Computed values

| formula | space group | case | theory | remark | ∫(ρ↑ − ρ↓) dV over the atom's Voronoi cell [electrons] |
|---|---|---|---|---|---|
| 4H-silicon carbide | P6<sub>3</sub>mc | point defect Ni<sub>i</sub>, 4H polytype, charge +2, spin 1, about C3v symmetry, nucleus: Si with 4 C at 1.85 to 1.94 Å and 1 Ni at 2.56 Å, 2.56 Å from the atom with the most spin, mean of 3 alike | r2SCAN on HSE06 geometries | - | 0.004 |
| diamond cubic Si | Fd-3m | Zn on Si's site, charge 0, spin 1, about C3v symmetry, nucleus: Zn with 4 Si at 2.34 to 2.45 Å, part of the defect and with the most spin | PBEsol on HSE06 geometries | the ground state is unsure; sensitive to the k-mesh | 0.173 |